DFT results

SnPbSeTe [P6_3mc]
functional: HSE06
calculated min. direct gap: 1.199 eV